First-principles data

hexagonal zirconium trichloride in P6₃/mcm, no. 193 | r²SCAN+rVV10 | NN Zr–Cl separation 2.55 Å
TmCrO3 in Pnma | r²SCAN+U | NN Cr–O separation 1.98 Å | NN Tm–O separation 2.18 Å
orthorhombic HfGeTe₄ in Cmc2₁, no. 36 | r²SCAN+rVV10 | NN Ge–Te separation 2.68 Å | smallest tellurium–tellurium separation d_min 2.74 Å | NN Hf–Ge separation 2.83 Å
calciotantite (CaTa₄O₁₁) | r2SCAN | NN Ta–O separation 1.96 Å | NN Ca–O separation 2.46 Å